Q: What does HSEsol give for In2PdNi in P4/mmm (+2.25% shear strain between [001] and [100]) (remark: without LO-TO splitting)?
A: The highest zone-center phonon is 201 cm-1.

Task: estimate the DFT-r2SCAN result for cubic LiScRhAs in F-43m.
Answer: density 6.476 g/cm³, mean distance to the nearest neighbour 2.674 Å, lattice constant a 6.176 Å and mean distance from the As site to its 8 nearest neighbours 2.674 Å

Task: estimate the DFT-HSE06 result for tetragonal Al2GaInSb4 in #111.
Answer: theoretical band gap 0.9 eV

Q: What does DFT-PBEsol give for tetragonal CsPb$_2$F$_5$ in I4/mmm?
A: The elastic constant C44 is -1.81 GPa.

Task: estimate the SevenNet-l3i5 (machine-learned potential) result for monoclinic BaHBrCl in Pm (at 1 GPa) (remark: without LO-TO splitting).
Answer: highest zone-center phonon 4329 cm-1

Q: What does DFT (LDA) give for tetragonal ScInN$_2$ in P4/nmm (remark: without LO-TO splitting)?
A: The highest zone-center phonon is 604 cm-1.

Task: estimate the DFT-r2SCAN result for orthorhombic TaRuRhNi in Pmmm.
Answer: theoretical band gap 0.0 eV

Q: What does DFT-r2SCAN give for rhombohedral Ba$_2$LaPt$_3$Sn$_3$ in R32 (remark: doubtful: the cell and its end members may not have kept one structure)?
A: The energy of mixing from BaPtSn and LaPtSn in the P-6m2 structure is 37.30 meV/atom.

Q: What does TASK give for monoclinic BaSn$_2$O$_3$ in C2/c?
A: The hole mass (harmonic mean over directions) is 0.826 m_e.

Q: What does DFT-r2SCAN give for rhombohedral Cd$_5$Se$_4$Te in R-3m?
A: The lowest optical phonon at the zone centre (negative if imaginary) is 30.71 cm⁻¹.

Q: What does DFT-r2SCAN give for cubic V$_3$Co in Pm-3n?
A: The lattice constant a is 4.615 Å, the density is 7.153 g/cm³ and the mean distance to the nearest neighbour is 2.376 Å.
When it is measured, a = 4.675 Å (cubic).

Task: estimate the sX-LDA result for Mo3IrCuAl3 in P3m1 (remark: doubtful: the average over energy may be far from the value at the Fermi level itself, and can even change the other way).
Answer: density of states within about 0.2 eV of the Fermi level 0.387 states/eV per atom